{"formula": "CrMoO6", "sg": "P4/mmm, no. 123", "case": "at 7.5 GPa", "xc": "r2SCAN meta-GGA", "DOS within ~0.2 eV of E_F [states/eV per atom]": 0.429}
{"formula": "V2CoGa", "sg": "Immm, no. 71", "xc": "optB86b-vdW", "DOS within ~0.2 eV of E_F [states/eV per atom]": 0.926, "Fermi velocity averaged over the Fermi surface [10⁵ m/s]": 2.489}